Simulation summary

* TiPS₄, nanosheet: LDA average DOS within approximately ±0.2 eV of the Fermi level 0.411 states/eV per atom, spin polarization near EF 3.48 %, maximum spin magnetic moment on a single atom 0.376 μB
* Ni₃PdFe₂Mn₂ (Pmmm, no. 47): GGA-PBEsol average DOS within approximately ±0.2 eV of the Fermi level 1.109 states/eV per atom, spin polarization near EF -43.92 %, maximum spin magnetic moment on a single atom 3.208 μB